Calculated properties

formula  space group  experiment  theory  result
triclinic BaF<sub>12</sub>Sb<sub>2</sub>  P-1, #2  -  HSE06 with spin-orbit coupling  spin splitting at the bottom of the conduction band with the HSE06 hybrid functional 0.000 meV; E<sub>g</sub> (HSE06+SOC) 7.57 eV; HSE06 spin splitting at the valence band maximum 0.000 meV; α<sub>R</sub> (CBM, HSE06) 0.00 eV Å; α<sub>R</sub> (VBM, HSE06) 0.00 eV Å; E<sub>g</sub>^dir − E<sub>g</sub> (HSE06+SOC) 0.00 eV
wurtz-stannite AgCd<sub>2</sub>GaSe<sub>4</sub>  -  -  HSE06 with spin-orbit coupling  spin splitting at the bottom of the conduction band with the HSE06 hybrid functional 0.000 meV; α<sub>R</sub> (CBM, HSE06) 0.05 eV Å; fraction of the CBM spin texture along a single axis (HSE06) 69 %; overall weight of one spin axis in the CB-edge spin texture with the HSE06 hybrid functional 69 %; valley splitting at the valence band maximum (HSE06) 0.000 meV; E<sub>g</sub>^dir − E<sub>g</sub> (HSE06+SOC) 0.00 eV
Bi2GeTe4  R-3m  band gap = 0.19 eV (trigonal)  HSE06 with spin-orbit coupling  spin splitting at the bottom of the conduction band with the HSE06 hybrid functional 0.000 meV; E<sub>g</sub> (HSE06+SOC) 0.09 eV; HSE06 spin splitting at the valence band maximum 0.000 meV; α<sub>R</sub> (CBM, HSE06) 0.00 eV Å; α<sub>R</sub> (VBM, HSE06) 0.00 eV Å; E<sub>g</sub>^dir − E<sub>g</sub> (HSE06+SOC) 0.01 eV
rhombohedral BiF<sub>4</sub>Pb<sub>2</sub>  R3m, #160  -  HSE06 with spin-orbit coupling  spin splitting at the bottom of the conduction band with the HSE06 hybrid functional 53 meV